Simulation summary

La₂IrO₅ (lanthanum iridium oxide) in I4/m, #87 | r2SCAN meta-GGA | cell volume per atom: 14.8 Å3/atom
AgZnGaSe3 in Cm, +1% uniaxial strain along [010] | HSE06 hybrid DFT | cell volume per atom: 24.6 Å3/atom